Relaxed structures from a DFT study of Zn on Ga's site at the threading screw (c-type) dislocation in GaN (P63mc)

They can include metastable forms and reference structures, such as a clean host or a free molecule. Learned potentials proposed many of the starting structures, and made any amorphous part.

The defect in the dipole's cell (Ga335N336Zn, charge +1), relaxed in r2SCAN:
672
Lattice="17.5781 -19.2567 2.5678 20.6375 19.2567 -2.5087 0 0 10.3674" pbc="T T T"
N 15.379 13.294 -1.374
N 16.968 10.531 -1.334
N 23.312 10.564 -1.308
N 24.891 13.333 -1.295
N 20.139 10.551 -1.243
N 18.541 13.313 -1.18
N 21.716 13.326 -1.159
N 23.284 16.096 -0.99
Ga 13.753 8.689 -0.913
Ga 26.522 8.737 -0.898
N 20.106 16.086 -0.939
Ga 15.348 11.441 -0.789
Ga 15.35 5.943 -0.661
Ga 24.927 5.992 -0.691
Ga 16.946 8.696 -0.682
Ga 23.331 8.729 -0.675
Ga 24.924 11.481 -0.738
Ga 20.139 8.714 -0.601
Ga 18.537 11.456 -0.614
Ga 21.73 11.471 -0.598
Ga 16.933 14.202 -0.556
Ga 18.549 5.958 -0.514
Ga 21.742 5.973 -0.522
Ga 20.124 14.212 -0.454
Ga 23.318 14.224 -0.51
Ga 23.347 3.234 -0.363
N 4.244 3.238 -0.25
Ga 16.963 3.209 -0.333
Ga 20.158 3.22 -0.288
Ga 18.514 16.955 -0.226
Ga 21.699 16.965 -0.22
Ga 12.201 0.461 0.015
Ga 15.393 0.466 -0.014
Ga 18.582 0.468 -0.004
Ga 21.764 0.479 0.002
N 32.805 3.216 0.014
N 7.494 3.227 0.057
N 9.263 0.387 0.231
Ga 2.629 2.287 0.233
Ga 23.396 -2.27 0.377
Ga 5.826 2.285 0.352
Ga 34.453 2.264 0.401
N 28.273 -3.175 0.51
Ga 13.829 -2.281 0.476
N 9.054 5.945 0.502
N 31.235 5.977 0.474
Ga 26.587 -2.24 0.625
N 29.587 3.238 0.642
Ga 31.25 2.33 0.722
N 10.622 8.698 0.699
N 29.658 8.738 0.728
Ga 24.984 -5.023 0.787
N 8.946 -3.141 0.77
N 10.742 3.21 0.805
N 7.428 -5.919 0.913
Ga 12.245 -5.017 0.902
Ga 10.634 -2.24 0.932
Ga 9.052 2.382 0.869
Ga 7.394 5.027 0.872
Ga 32.877 5.039 0.856
N 28.066 5.975 0.915
N 12.226 5.94 0.971
N 13.796 8.692 1.043
Ga 10.652 -7.761 1.135
Ga 26.569 -7.793 1.087
N 26.486 8.736 1.058
Ga 28.152 -5.015 1.208
N 31.39 -3.186 1.185
Ga 8.987 7.771 1.151
N 15.391 11.438 1.164
N 24.897 11.5 1.218
N 5.808 -3.16 1.312
N 26.532 3.155 1.315
Ga 29.711 5.051 1.311
N 15.378 5.916 1.296
N 24.915 5.949 1.263
N 16.968 8.684 1.272
N 23.318 8.72 1.28
N 18.552 11.464 1.34
Ga 9.062 -4.978 1.357
N 13.807 3.134 1.433
Ga 10.585 5.019 1.389
N 18.56 5.93 1.441
N 21.741 5.943 1.432
N 20.143 8.705 1.353
N 21.724 11.481 1.355
N 16.97 14.225 1.399
N 23.303 14.255 1.445
Ga 7.477 -7.763 1.491
Ga 29.739 -7.804 1.458
N 34.511 -3.171 1.541
Ga 12.166 7.779 1.539
Ga 28.115 7.815 1.535
N 20.132 14.238 1.5
Ga 29.761 -2.256 1.605
N 28.365 0.303 1.633
N 16.982 3.162 1.624
N 23.353 3.175 1.594
Ga 31.33 -5.06 1.714
N 7.16 -0.368 1.66
N 20.168 3.174 1.668
Ga 13.758 10.526 1.655
Ga 26.522 10.572 1.708
N 18.535 16.994 1.728
N 21.704 17.003 1.734
Ga 5.873 -5.026 1.78
N 4.157 -0.389 1.805
Ga 28.161 2.264 1.826
Ga 26.542 5.051 1.796
Ga 15.351 7.776 1.84
Ga 24.935 7.81 1.836
Ga 7.394 -2.25 1.884
N 1.012 -0.408 1.858
N 32.867 -0.383 1.897
N 36.053 -0.411 1.933
N 15.421 0.393 1.942
N 25.011 0.395 1.924
Ga 13.756 5.022 1.865
Ga 16.953 10.521 1.898
Ga 23.334 10.56 1.921
Ga 15.37 13.246 1.859
Ga 24.926 13.322 1.932
N 12.255 0.288 1.97
N 18.601 0.415 1.952
N 21.794 0.42 1.958
Ga 12.234 2.217 2.049
Ga 18.549 7.786 1.994
Ga 21.743 7.802 1.993
Ga 20.141 10.544 1.987
Ga 18.541 13.284 2.05
N 29.618 -0.313 2.062
Ga 16.956 5.037 2.092
Ga 23.347 5.054 2.068
Ga 21.731 13.302 2.07
Ga 4.245 -2.278 2.186
Ga 32.905 -2.306 2.191
N 2.615 2.351 2.189
Ga 20.153 5.047 2.153
Ga 23.317 16.059 2.237
N 15.386 -16.033 2.313
N 18.602 -16.025 2.254
N 17.023 -2.337 2.271
N 20.217 -2.328 2.254
N 23.422 -2.33 2.335
Ga 8.804 0.343 2.307
Ga 15.387 2.285 2.311
Ga 24.955 2.3 2.251
N 5.803 2.38 2.301
Ga 20.123 16.041 2.289
N 13.84 -2.361 2.427
Ga 18.573 2.297 2.387
Ga 21.763 2.305 2.381
N 34.437 2.34 2.359
N 16.999 -13.291 2.504
N 20.211 -13.287 2.51
N 18.618 -5.071 2.48
N 21.817 -5.066 2.531
N 18.609 -10.55 2.604
N 17.014 -7.812 2.626
N 20.215 -7.809 2.614
N 15.422 -5.079 2.578
N 26.656 -2.357 2.605
Ga 2.596 0.462 2.591
Ga 5.714 0.474 2.583
N 13.792 -13.288 2.655
N 23.425 -13.293 2.691
N 15.405 -10.55 2.682
N 21.817 -10.549 2.683
N 25.014 -5.058 2.742
Ga 13.85 -0.459 2.747
Ga 17.013 -0.454 2.692
Ga 20.192 -0.448 2.692
Ga 23.384 -0.44 2.713
Ga 26.593 -0.449 2.736
Ga 34.481 0.441 2.707
Ga 31.376 0.538 2.724
Ga 37.651 0.453 2.674
N 31.233 2.418 2.679
Ga 17.011 -16.974 2.809
N 13.815 -7.812 2.79
N 23.416 -7.805 2.756
N 8.965 2.27 2.825
N 7.423 5.058 2.825
N 32.849 5.081 2.81
N 25.018 -10.556 2.917
N 12.204 -10.531 2.906
N 12.233 -5.088 2.854
N 10.679 -2.42 2.892
N 26.604 -7.806 3.042
Ga 18.62 -3.202 2.971
Ga 21.805 -3.194 3.008
Ga 4.202 3.211 2.976
Ga 15.419 -14.225 3.129
Ga 18.607 -14.222 3.061
Ga 21.793 -14.223 3.147
N 10.61 -7.766 3.092
Ga 15.447 -3.208 3.061
Ga 10.719 -0.534 3.102
N 9.033 7.763 3.109
Ga 17.018 -11.47 3.236
Ga 20.202 -11.468 3.239
Ga 17.03 -5.96 3.199
Ga 20.21 -5.954 3.178
N 28.202 -5.073 3.165
Ga 24.999 -3.179 3.187
Ga 32.887 3.211 3.245
Ga 15.433 -8.716 3.338
Ga 18.615 -8.713 3.254
Ga 21.797 -8.711 3.322
Ga 23.39 -5.949 3.31
N 9.009 -4.988 3.318
Ga 7.378 3.177 3.27
N 29.635 5.038 3.27
Ga 13.831 -11.461 3.386
Ga 23.385 -11.473 3.402
N 29.787 -7.806 3.414
N 7.432 -7.75 3.448
Ga 13.855 -5.969 3.378
Ga 12.303 -3.237 3.358
N 10.63 4.969 3.351
Ga 24.974 -8.72 3.54
N 29.921 -2.504 3.531
N 12.207 7.749 3.496
N 28.069 7.8 3.491
Ga 12.241 -8.695 3.565
Ga 26.553 -5.965 3.614
N 13.79 10.526 3.611
Ga 10.654 -11.451 3.677
Ga 10.655 -5.927 3.72
N 31.413 -5.092 3.664
N 5.841 -4.977 3.738
Ga 28.178 -3.253 3.733
N 26.471 5.034 3.75
Ga 8.981 5.92 3.726
Ga 31.293 5.957 3.699
N 26.486 10.569 3.664
N 7.425 -2.17 3.843
N 27.972 2.22 3.779
N 13.801 4.984 3.823
N 15.38 7.762 3.795
N 24.899 7.801 3.79
N 15.367 13.308 3.812
Ga 9.064 -8.685 3.894
Ga 28.15 -8.724 3.876
Ga 29.63 3.22 3.878
N 18.556 7.779 3.947
N 21.728 7.793 3.946
Ga 10.573 8.69 3.926
N 16.963 10.537 3.851
N 20.137 10.553 3.941
N 23.312 10.564 3.875
N 24.891 13.332 3.889
Ga 9.078 -3.161 3.975
N 12.246 2.176 3.994
Ga 10.568 3.134 3.997
N 16.973 5.01 4.046
N 23.312 5.034 4.021
Ga 29.703 8.729 3.955
N 18.536 13.317 4.005
N 21.715 13.326 4.025
Ga 29.747 -5.984 4.052
Ga 7.476 -5.924 4.14
N 32.968 -2.273 4.14
N 4.248 -2.231 4.142
Ga 29.736 -0.717 4.146
N 20.146 5.025 4.106
Ga 28.105 5.981 4.147
N 24.876 2.269 4.202
Ga 12.157 5.926 4.198
N 20.101 16.087 4.246
N 23.283 16.096 4.194
N 15.389 2.246 4.265
N 18.566 2.263 4.342
N 21.735 2.272 4.334
Ga 13.752 8.691 4.27
Ga 26.52 8.735 4.286
Ga 31.381 -3.32 4.444
Ga 15.343 11.449 4.394
Ga 24.923 11.48 4.446
Ga 5.892 -3.172 4.536
N 2.636 0.501 4.544
N 5.844 0.535 4.515
Ga 26.5 3.246 4.532
Ga 15.348 5.945 4.523
Ga 24.924 5.986 4.49
Ga 16.943 8.7 4.501
Ga 23.33 8.728 4.509
N 16.983 -0.491 4.647
N 20.165 -0.485 4.646
N 37.661 0.49 4.629
Ga 20.137 8.716 4.583
Ga 18.534 11.459 4.57
Ga 21.729 11.471 4.586
Ga 16.926 14.208 4.628
N 13.78 -0.508 4.703
N 23.32 -0.484 4.666
N 26.405 -0.486 4.696
N 31.298 0.408 4.693
N 34.482 0.479 4.663
Ga 13.748 3.196 4.656
Ga 18.546 5.961 4.669
Ga 21.737 5.976 4.661
Ga 20.122 14.213 4.731
Ga 23.317 14.224 4.674
N 16.999 -16.918 4.765
Ga 34.519 -3.235 4.767
Ga 23.329 3.24 4.821
N 18.604 -3.227 4.926
Ga 7.505 -0.402 4.898
Ga 28.005 0.496 4.919
N 4.246 3.239 4.933
Ga 16.958 3.21 4.85
Ga 20.149 3.223 4.895
N 18.602 -14.176 5.015
N 15.396 -3.231 5.017
N 21.808 -3.226 4.965
Ga 4.253 -0.448 5.039
Ga 18.506 16.956 4.959
Ga 21.696 16.965 4.964
N 15.402 -14.181 5.084
N 21.8 -14.168 5.1
N 20.215 -5.966 5.133
N 25.013 -3.226 5.146
Ga 1.052 -0.461 5.087
Ga 32.89 -0.508 5.111
N 10.465 -0.405 5.083
N 17.006 -11.443 5.19
N 20.209 -11.44 5.192
N 18.611 -8.704 5.207
N 17.008 -5.966 5.153
Ga 36.081 -0.476 5.162
Ga 12.2 0.461 5.199
Ga 15.389 0.466 5.169
Ga 18.573 0.469 5.18
Ga 21.741 0.48 5.184
Ga 24.878 0.511 5.155
N 7.495 3.227 5.241
N 32.816 3.217 5.201
N 13.805 -11.44 5.341
N 15.406 -8.703 5.292
N 21.816 -8.707 5.276
N 13.798 -5.959 5.335
N 23.421 -5.968 5.267
N 12.168 -3.203 5.322
N 23.412 -11.452 5.356
N 9.263 0.387 5.415
Ga 2.632 2.288 5.417
Ga 15.419 -16.057 5.539
Ga 18.601 -16.05 5.482
N 12.2 -8.696 5.522
N 25.017 -8.722 5.497
Ga 17.01 -2.284 5.501
Ga 20.196 -2.28 5.482
Ga 5.827 2.285 5.536
N 10.609 -11.457 5.634
N 26.617 -5.965 5.574
Ga 23.378 -2.269 5.559
Ga 34.465 2.262 5.581
Ga 17.014 -13.301 5.733
Ga 20.195 -13.297 5.739
N 10.59 -5.93 5.68
Ga 18.613 -5.035 5.709
N 28.233 -3.181 5.693
Ga 13.827 -2.282 5.66
N 9.054 5.946 5.685
N 31.236 5.973 5.655
Ga 18.609 -10.544 5.834
N 28.198 -8.732 5.834
Ga 20.205 -7.789 5.844
Ga 15.428 -5.036 5.809
Ga 21.797 -5.033 5.76
Ga 26.543 -2.251 5.801
Ga 31.266 2.253 5.835
N 29.59 3.214 5.824
Ga 13.837 -13.293 5.883
Ga 23.378 -13.305 5.917
Ga 15.427 -10.542 5.912
Ga 21.794 -10.546 5.912
N 9.02 -8.693 5.851
Ga 17.021 -7.789 5.857
N 10.622 8.699 5.882
N 29.658 8.736 5.912
Ga 13.835 -7.785 6.021
Ga 23.39 -7.792 5.985
N 29.785 -5.958 6.009
Ga 24.974 -5.027 5.971
N 8.945 -3.142 5.954
N 10.742 3.21 5.988
Ga 32.878 5.031 6.038
Ga 24.979 -10.561 6.145
Ga 12.241 -10.536 6.133
N 7.427 -5.92 6.097
Ga 12.244 -5.018 6.086
Ga 10.633 -2.241 6.116
Ga 9.052 2.382 6.053
Ga 7.395 5.028 6.056
N 28.068 5.97 6.101
N 12.225 5.941 6.154
N 13.795 8.694 6.226
N 26.486 8.736 6.242
Ga 10.65 -7.763 6.319
Ga 26.565 -7.795 6.27
Ga 8.987 7.772 6.335
N 15.387 11.444 6.347
Ga 28.139 -5.019 6.384
N 31.334 -3.146 6.386
N 24.904 5.961 6.445
N 24.897 11.5 6.401
Ga 9.061 -4.979 6.541
N 5.808 -3.16 6.495
N 26.485 3.187 6.484
Ga 29.719 5.043 6.486
N 15.377 5.918 6.48
N 16.966 8.688 6.455
N 20.14 8.708 6.536
N 23.314 8.725 6.463
N 18.549 11.468 6.524
N 21.722 11.484 6.539
Ga 29.737 -7.801 6.64
N 13.806 3.134 6.617
Ga 10.585 5.019 6.573
N 18.557 5.932 6.624
N 21.735 5.948 6.616
N 16.963 14.232 6.582
N 23.301 14.256 6.629
Ga 7.476 -7.764 6.675
N 34.496 -3.165 6.725
Ga 12.166 7.779 6.722
Ga 28.116 7.814 6.718
N 20.128 14.241 6.684
Ga 29.67 -2.212 6.75
N 7.16 -0.368 6.843
N 16.979 3.163 6.807
N 23.339 3.183 6.779
Ga 13.756 10.528 6.839
Ga 31.312 -5.043 6.891
N 28.168 0.392 6.903
N 20.161 3.177 6.852
Ga 26.522 10.573 6.892
N 18.525 16.997 6.912
N 21.699 17.004 6.918
Ga 5.873 -5.027 6.963
N 1.012 -0.408 7.043
N 4.157 -0.389 6.989
Ga 28.126 2.345 6.98
Ga 13.756 5.023 7.049
Ga 26.528 5.067 6.975
Ga 15.35 7.777 7.024
Ga 24.931 7.817 7.02
Ga 15.364 13.252 7.041
Ga 7.393 -2.25 7.068
N 32.854 -0.372 7.089
N 36.05 -0.41 7.121
N 15.419 0.393 7.125
N 18.595 0.416 7.136
N 21.777 0.423 7.142
N 24.964 0.414 7.12
Ga 16.95 10.524 7.081
Ga 23.332 10.563 7.105
Ga 24.925 13.323 7.116
N 12.253 0.288 7.154
Ga 12.233 2.217 7.233
Ga 18.548 7.788 7.177
Ga 21.74 7.805 7.177
Ga 20.139 10.547 7.171
Ga 18.537 13.288 7.233
Ga 16.955 5.038 7.276
Ga 20.15 5.049 7.337
Ga 23.341 5.06 7.252
Ga 21.729 13.305 7.253
N 18.607 -16.024 7.437
Ga 4.243 -2.278 7.37
N 20.212 -2.328 7.438
Ga 32.885 -2.295 7.368
N 29.387 -0.266 7.353
Ga 24.942 2.317 7.44
N 2.616 2.351 7.373
Ga 23.314 16.06 7.421
N 15.394 -16.03 7.496
N 17.021 -2.337 7.455
N 23.413 -2.326 7.519
Ga 8.804 0.343 7.491
Ga 15.386 2.286 7.495
N 34.446 2.341 7.541
N 5.803 2.38 7.485
Ga 20.117 16.044 7.473
N 13.839 -2.361 7.611
Ga 18.57 2.298 7.572
Ga 21.756 2.307 7.564
N 17.001 -13.29 7.687
N 20.212 -13.286 7.694
N 18.617 -5.072 7.663
N 21.815 -5.066 7.714
N 13.793 -13.288 7.839
N 18.61 -10.549 7.788
N 17.013 -7.812 7.81
N 20.215 -7.809 7.798
N 15.421 -5.079 7.762
N 26.634 -2.344 7.775
Ga 2.596 0.462 7.775
Ga 5.714 0.474 7.766
N 31.249 2.419 7.836
N 23.426 -13.292 7.874
N 15.405 -10.55 7.865
N 21.817 -10.549 7.867
N 23.416 -7.804 7.94
N 25.01 -5.054 7.927
Ga 13.849 -0.459 7.931
Ga 17.01 -0.454 7.876
Ga 20.185 -0.447 7.877
Ga 23.364 -0.435 7.9
Ga 26.54 -0.43 7.923
Ga 34.475 0.444 7.893
Ga 37.648 0.453 7.859
Ga 31.361 0.556 7.892
Ga 17.016 -16.974 7.991
N 13.815 -7.812 7.974
N 12.233 -5.088 8.038
N 8.966 2.27 8.009
N 7.423 5.058 8.009
N 32.854 5.083 7.994
N 25.018 -10.555 8.101
N 12.203 -10.532 8.089
N 10.678 -2.42 8.076
Ga 18.608 -14.221 8.245
N 26.603 -7.804 8.226
Ga 15.446 -3.209 8.245
Ga 18.618 -3.202 8.155
Ga 21.801 -3.194 8.192
Ga 4.202 3.211 8.16
Ga 15.42 -14.224 8.312
Ga 21.794 -14.222 8.331
N 10.61 -7.767 8.276
N 28.198 -5.067 8.344
Ga 10.718 -0.534 8.286
N 9.034 7.763 8.293
Ga 17.018 -11.469 8.42
Ga 20.203 -11.467 8.423
Ga 18.615 -8.713 8.437
Ga 17.029 -5.96 8.383
Ga 20.209 -5.954 8.362
Ga 24.991 -3.174 8.373
Ga 32.893 3.211 8.415
N 29.657 5.065 8.444
Ga 15.432 -8.716 8.522
Ga 21.797 -8.711 8.506
Ga 23.388 -5.949 8.495
N 9.008 -4.988 8.502
Ga 12.303 -3.237 8.542
Ga 7.378 3.177 8.453
N 10.63 4.968 8.535
Ga 13.831 -11.462 8.569
Ga 23.385 -11.472 8.586
N 29.785 -7.802 8.597
N 7.432 -7.75 8.632
Ga 13.855 -5.969 8.562
Ga 12.241 -8.696 8.749
Ga 24.974 -8.719 8.724
N 29.886 -2.461 8.732
N 12.208 7.748 8.68
N 28.073 7.807 8.674
Ga 26.549 -5.964 8.799
N 31.401 -5.079 8.839
N 13.793 10.523 8.795
N 26.487 10.57 8.847
Ga 10.655 -11.453 8.859
Ga 10.655 -5.927 8.904
N 5.84 -4.977 8.922
Ga 28.145 -3.256 8.913
N 28.029 2.34 8.901
N 26.475 5.054 8.932
Ga 8.981 5.92 8.909
Ga 31.305 5.973 8.882
N 7.424 -2.17 9.027
N 13.802 4.983 9.006
N 15.381 7.76 8.979
N 24.9 7.805 8.975
Ga 9.064 -8.686 9.078
Ga 28.149 -8.724 9.06
Ga 29.684 3.255 9.05
N 18.558 7.776 9.131
N 21.73 7.791 9.13
Ga 10.574 8.69 9.11
Ga 29.706 8.733 9.139
Ga 29.742 -5.982 9.239
Ga 9.077 -3.161 9.159
N 12.247 2.176 9.178
Ga 10.569 3.134 9.181
N 16.975 5.009 9.23
N 23.319 5.032 9.206
Ga 7.476 -5.924 9.324
N 32.953 -2.261 9.316
N 4.245 -2.231 9.326
Ga 29.726 -0.703 9.307
N 20.15 5.023 9.29
Ga 28.117 5.989 9.326
N 15.392 2.245 9.449
N 24.915 2.275 9.395
Ga 12.158 5.925 9.382
N 18.573 2.263 9.526
N 21.749 2.27 9.519
Ga 31.378 -3.319 9.624
Ga 5.891 -3.172 9.72
N 2.63 0.5 9.728
N 5.841 0.534 9.699
Ga 26.529 3.278 9.719
N 16.99 -0.49 9.831
N 20.181 -0.482 9.832
N 34.433 0.479 9.847
N 37.644 0.49 9.814
Ga 13.75 3.195 9.84
N 17.002 -16.918 9.948
N 13.783 -0.507 9.887
N 23.358 -0.48 9.855
N 26.51 -0.504 9.87
N 31.182 0.392 9.876
Ga 34.508 -3.228 9.951
N 18.61 -3.225 10.111
N 21.819 -3.222 10.149
Ga 7.504 -0.402 10.082
Zn 27.937 0.768 10.071
N 18.604 -14.176 10.199
N 15.399 -3.229 10.201
Ga 4.25 -0.448 10.222
N 15.406 -14.181 10.268
N 21.801 -14.168 10.284
N 17.01 -5.965 10.337
N 20.219 -5.964 10.317
N 25.041 -3.216 10.336
Ga 1.042 -0.46 10.27
Ga 32.843 -0.515 10.305
Ga 36.057 -0.474 10.343
N 10.466 -0.404 10.267
Ga 24.942 0.494 10.327
N 17.008 -11.442 10.373
N 20.21 -11.439 10.376
N 18.613 -8.703 10.391
N 23.413 -11.451 10.54
N 13.807 -11.438 10.524
N 15.408 -8.702 10.476
N 21.819 -8.705 10.46
N 13.799 -5.957 10.518
N 23.428 -5.964 10.452
N 12.169 -3.202 10.506
Ga 15.423 -16.057 10.723
Ga 18.603 -16.05 10.665
N 12.202 -8.692 10.705
N 25.02 -8.72 10.681
Ga 17.014 -2.283 10.684
Ga 20.204 -2.28 10.666
N 10.615 -11.446 10.815
N 26.628 -5.96 10.758
Ga 17.016 -13.3 10.916
Ga 20.196 -13.296 10.923
N 10.591 -5.928 10.863
Ga 18.615 -5.034 10.893
Ga 21.802 -5.031 10.944
Ga 18.61 -10.543 11.018
N 9.021 -8.69 11.034
N 28.2 -8.733 11.017
Ga 17.022 -7.788 11.04
Ga 20.207 -7.788 11.028
Ga 15.43 -5.034 10.993
Ga 13.841 -13.292 11.065
Ga 23.379 -13.305 11.101
Ga 15.429 -10.541 11.095
Ga 21.795 -10.545 11.096
Ga 13.837 -7.783 11.204
Ga 23.392 -7.79 11.169
N 29.794 -5.962 11.195
Ga 24.98 -10.559 11.329
Ga 12.246 -10.53 11.317
